Computed values

| Formula | Symmetry | System | Theory | Average volume per atom [Å³/atom] |
|---|---|---|---|---|
| Li2PbGeS3Se | Cm | Cm ordering, 50% unlike pairs | HSE06 | 22 |